Simulation summary

According to mBEEF, Y6AsP4Bi [C2/m] (+1.6% uniaxial strain along [001]) has a density of states within about 0.4 eV of the Fermi energy of 0.094 states/eV per atom.

At the HSE06 level, SnFeLa2 [Pnma, orthorhombic] shows a density of states within about 0.4 eV of the Fermi energy of 0.623 states/eV per atom.